{"compound": "(1 1 0) Fe₂Ir surface", "space_group": "C2/m", "system": "10.5-Å-thick slab", "method": "SevenNet-0 (machine-learned potential)", "surface energy γ [J/m^2]": 2.8}
{"compound": "Ba2ScHfO6", "space_group": "Fm-3m", "system": "neutral Ba vacancy, 30-atom cell, from the pure elements", "method": "PBEsol", "defect formation energy [eV]": 9.4}
{"compound": "ZrIr₂In", "space_group": "P4/mmm", "system": "Hf-on-Zr substitution (HfZr), on 1 of 8 sublattice sites", "method": "r²SCAN", "ΔE_sub [eV]": -0.1}
{"compound": "lizardite (Mg₃H₄Si₂O₉)", "space_group": "P31m", "system": "free-standing 2D crystal, 1 layer thick", "method": "LDA", "remark": "doubtful", "E_vac − E_VBM [eV]": 4.5}
{"compound": "WMoSSe₃", "space_group": "P2₁/m", "system": "free-standing 2D crystal, 1 layer thick", "method": "r2SCAN+D3(BJ)", "calculated E_gap [eV]": 1.7}
{"compound": "CoAgAl₃", "space_group": "P3m1", "system": "Ga-on-Al substitution (GaAl) (8-fold site), on 1 of 18 sublattice sites", "method": "PBEsol", "ΔE_sub [eV]": 0.2}
{"compound": "orthorhombic ZnSnN2", "space_group": "Pna21", "method": "r²SCAN", "cell volume per atom [Å³ per atom]": 14}
{"compound": "RuNiCu", "space_group": "P3m1", "system": "Ir substituting for Ru, 1 in 9", "method": "HSE06", "near-Fermi-level density of states (DOS, window half-width ≈ 0.4 eV) [states/eV per atom]": 0.690}